Q: What does a learned potential, harmonic, on a structure that the potential relaxed and DFT didn't give for trigonal BeSrRbF<sub>5</sub> (space group P3m1)?
A: The lowest Γ-point optical phonon frequency from a machine-learned potential (negative if imaginary) is 75 cm⁻¹, the highest Γ-point phonon frequency without LO-TO splitting (machine-learning potential) is 930 cm⁻¹, the lowest phonon frequency at cell-doubling wavevectors from a machine-learning potential (negative if imaginary) is 52 cm⁻¹, the wavenumber of the largest imaginary mode from a machine-learned force field (written as negative, 0 if absent) is 0 cm⁻¹, the upper limit of the phonon spectrum predicted by an ML potential is 992 cm⁻¹ and the MLIP-predicted mean phonon wavenumber is 294 cm⁻¹.